Computed values

O8RhSr4Ta in Cmmm, La_{Sr}, 4i site at (0, 0.35, 0)
functional: DD-RSH-CAM
transition level above valence band (+1/0): 3.66 eV
transition level below conduction band (+1/0): 1.49 eV
transition level above valence band (0/-1): 4.27 eV
transition level below conduction band (0/-1): 0.89 eV